Cu in Fm-3m, solute Ge on the (111) surface, unreconstructed, with the B step (close-packed, with a triangular microfacet), on the vicinal (332) surface with terraces 11.7 Å wide, one Ge per 7.6 Å of step; GGA-PBEsol (remark: the same calculation in r2SCAN+rVV10 missed its lab check; sensitive to the k-mesh); step-edge binding energy E_b (most favourable terrace site to most favourable step site, positive for attraction to the step): 0.18 eV; change in step energy per unit length on moving Ge from the terrace to the step: -23 meV/Å; log₁₀(θ_step/θ_terrace) for the most favorable step and terrace sites in the dilute Boltzmann limit at 25 °C: 3.0; log₁₀(θ_step/θ_terrace) for the most favorable step and terrace sites in the dilute Boltzmann limit at 200 °C: 1.9; log₁₀(θ_step/θ_terrace) for the most favorable step and terrace sites in the dilute Boltzmann limit at 400 °C: 1.3